Simulation summary

compound; case; method; remark; energy change on moving the defect from bulk IrAl to the boundary (negative if energetically favourable) [eV]
diffusion of the Ir vacancy along the coincidence interface of IrAl(110) with O-terminated α-quartz SiO2(0001); matched at 10:6 surface cells, rotated by 0°, SiO2 strained by 1.4% and -0.6%; GGA-PBEsol; "the same calculation in r2SCAN missed its lab check; an idealized interface"; -0.17
diffusion of the pair of substitutional Cl and a vacancy on Al sites along the Σ3 (111)[1-10] symmetric tilt grain boundary in CsCl-type IrAl; -; RPBE; not checked against measurements; -0.14